DFT results

* C₁₅H₁₅NO₈ [P-1, #2], fluorine dopant on an oxygen site, site 2i at 0.05 0.11 0.1: DFT-HSE06 (+/0) donor level above the valence band 1.36 eV, (+/0) donor level below the conduction band 1.91 eV
* CuAu-ordered CuInS2 [P-4m2], In on Cu's site: DFT-HSE06 (remark: further charges may be stable) (2+/+) double donor level above the valence band 1.15 eV, (2+/+) double donor level below the conduction band 0.04 eV, (+/0) donor level above the valence band 1.18 eV, (+/0) donor level below the conduction band 0.01 eV
* Sr3Ga2O6 [I4/mmm], Ga on Sr's site, site 2a at 0 0 0: DFT-HSE06 (+/0) donor level above the valence band 2.83 eV, (+/0) donor level below the conduction band 0.02 eV
* rock-salt barium sulfide [Fm-3m, #225], lithium interstitial defect: DFT-HSE06 (+/0) donor level above the valence band 3.08 eV, (+/0) donor level below the conduction band 0.04 eV